Simulation summary

According to ωB97M-V/SMD//B3LYP-D4, the solution-phase reaction CH$_3$C(O)OOH + SiH$_2$(OH)$_2$ → CH$_3$COOH + SiH(OH)$_3$ (solvent: water) (1 M undissociated species in pure water, implicit solvent only) (remark: checked against only a few measurements) has a change in Gibbs energy on reaction at 25 °C of -452.3 kJ/mol and a reaction electronic energy of -460.7 kJ/mol.